{"compound": "BaVF6", "space_group": "#166", "method": "hybrid DFT (HSE06)", "remark": "without LO-TO splitting", "top zone-centre optical mode [cm^-1]": 632}
{"compound": "Zr2NiIn", "space_group": "#123", "method": "DFT (r2SCAN)", "remark": "without LO-TO splitting", "top zone-centre optical mode [cm^-1]": 171}
{"compound": "Ti3Mo2Al", "space_group": "#123", "method": "optB88-vdW", "computed bandgap energy [eV]": 0.00}
{"compound": "HfTi2Au", "space_group": "P4/mmm", "method": "MS-B86bl", "atomic volume [Å³ per atom]": 18.2}
{"compound": "Sn2GeSTe2", "space_group": "#156", "system": "under an applied pressure of 4 GPa", "method": "PET-MAD-S 1.6 (machine-learned potential)", "atomic volume [Å³ per atom]": 26.1}
{"compound": "KHg2AlS4", "space_group": "I222", "method": "r2SCAN0", "computed bandgap energy [eV]": 3.48}
{"compound": "BaHfBi2", "space_group": "#166", "system": "ε_biax = +2% in the (0001) plane", "method": "optB88-vdW", "mean density of states in a window of roughly ±0.2 eV centred on EF [states/eV per atom]": 0.233, "average electron speed at the Fermi level [10⁵ m/s]": 5.085, "E(ε) − E(0) [meV/atom]": 4.883, "average in-plane stress (tensile positive) [GPa]": 1.183}
{"compound": "CaGeTe2", "space_group": "#166", "system": "under an applied pressure of 3 GPa", "method": "PET-OMat-S (machine-learned potential)", "atomic volume [Å³ per atom]": 28.5}